Simulation summary

Formula  Space group  Case  Functional  Result
Li4HfCO6  C2  -  r2SCAN+rVV10  ΔH_f -2.38 eV atom⁻¹
CsTlPb2F6  R3  ε_biax = -0.5% in the (0001) plane  SevenNet-0 (machine-learned potential)  cell volume per atom 22.5 Å^3/atom